| compound | symmetry | functional | remark | result | observed |
|---|---|---|---|---|---|
| Ru₄TaZr₃ | Pmmm, #47 | DFT (r2SCAN) | - | calculated band gap with SOC 0.00 eV | - |
| Rb3Mn4F12 | Im-3m | r2SCAN+U | - | principal component of the electric field gradient at the rubidium site 0.52 ×10²¹ V/m²; EFG asymmetry (Rb) 0.00; magnitude of the Rb quadrupole coupling constant 1.66 MHz; Rb NQR frequency ν_NQR (highest line) 0.831 MHz; principal component of the electric field gradient at the manganese site 0.50 ×10²¹ V/m²; EFG asymmetry (Mn) 0.00 | - |
| BiCe₃Na₄S₈ | R3̄m, #166 | DFT (r2SCAN) | - | cell volume per atom 25 Å³ per atom | - |
| Al₂InSc₃ | P4/mmm, #123 | DFT (r2SCAN) | metallic, and in good metals electrons carry most of the heat | bulk-to-shear modulus ratio 1.56; longitudinal sound velocity vL 5.92 km s⁻¹; transverse elastic wave velocity vt 3.48 km s⁻¹; Debye velocity 3.86 km s⁻¹; Debye temperature 421 K; lower limit of lattice thermal conductivity 0.96 W/(m K) | - |
| C14H18MgO6 | P21/c | r2SCAN+rVV10 | - | distance between the nearest hydrogen and carbon atoms 1.08 Å; distance between the nearest carbon and oxygen atoms 1.25 Å; minimum C–C interatomic distance 1.43 Å; distance between the nearest magnesium and oxygen atoms 2.04 Å | - |
| cubic Na3Sb | Fm-3m | r2SCAN+rVV10 | - | distance to the convex hull 15 meV atom⁻¹; cohesion energy 2.09 eV atom⁻¹; ρ_calc 3.09 g/cm3; formation energy with SOC -0.546 eV atom⁻¹ | Na3Sb (P63/mmc): formation enthalpy -0.512 eV/atom; Na3Sb (hexagonal, P63/mmc): density 2.68 g/cm³ (calculated from X-ray cell) |
| BaNiP | P21/c | DFT (r2SCAN) | - | ε2^inter(0.5 eV) 13; ε2^inter(0.75 eV) 19; ε2^inter(1 eV) 28; ε2^inter(1.25 eV) 28; ε2^inter(1.5 eV) 19; ε2^inter(2 eV) 9.5 | - |
| ordered Hf₀.₅Zr₀.₅Pd | Amm2, #38 | DFT (r2SCAN) | - | formation energy per atom -0.7 eV atom⁻¹ | - |
| rhenium(VII) fluoride (ReF₇) | P1̄, #2 | r2SCAN+rVV10 | - | principal component of the electric field gradient at the rhenium site 17.0 ×10²¹ V/m²; EFG asymmetry (Re) 0.59; magnitude of the Re quadrupole coupling constant 798 MHz; Re NQR frequency ν_NQR (highest line) 226 MHz | - |
| Ca₂Ga₄Ni₅ | Fmmm, #69 | DFT (r2SCAN) | - | distance between the nearest nickel and gallium atoms 2.35 Å; distance between the nearest calcium and gallium atoms 3.04 Å | - |
| Sc3Ir2PdAl3 | P-62m | DFT (r2SCAN) | - | bare conduction-electron plasma energy Ep 4.09 eV; minimum unscreened plasma energy over polarizations 2.74 eV; lowest plasmon frequency 15.08 eV; localized surface plasmon resonance quality factor −ε1/ε2 at 633 nm 0.01; solar absorptance αs (opaque) 39 %; visible light transmittance of a 10 nm film 22 % | - |
| MoNbO₆Sn | P4₂nm, #102 | r2SCAN+U | - | shear modulus G 88.4 GPa; modulus of elasticity in tension 233 GPa; negative ratio of transverse to axial strain 0.32; ρ_calc 6.17 g/cm3; bulk modulus of elasticity 212 GPa; A^U 2.2 | - |
| Bi₂Cu | C2/m, #12 | r2SCAN+rVV10 | - | minimum Cu–Cu interatomic distance 2.59 Å; distance between the nearest copper and bismuth atoms 2.81 Å | - |
| BiHf₂Ir₂Sb | Pm, #6 | r2SCAN shifted to the HSE06 gap+SOC | - | refractive index in the long-wavelength limit 3.98; ion-clamped dielectric constant 15.9; refractive index at 589 nm 4.40; double refraction at long wavelengths 0.016; birefringence Δn at 589 nm 0.062; absorption threshold for vertical transitions at α = 1 μm⁻¹ 0.68 eV | - |
| BaRh | Pnma | DFT (r2SCAN) | - | DOS at EF 0.45 per eV per atom | - |
| Ba₃Fe₂Ge₄O₁₄ | C2, #5 | r2SCAN+U | - | calculated direct gap Eg^dir 2.71 eV | - |